Crystal, System, Functional, "Substrate deformation energy E_def,sub [eV]", Adsorbate strain energy (distortion/interaction analysis) [eV], Interaction energy of the deformed adsorbate and surface [eV], Nonlocal dispersion component of E_ads [eV]
SiMe4 adsorbed on α-cristobalite SiO2(101) with 4.9 Si-CH3 per nm², "not dissociated, surface concentration 0.61E14 cm-2", r2SCAN+rVV10, 0.02, 0.01, -0.33, -0.25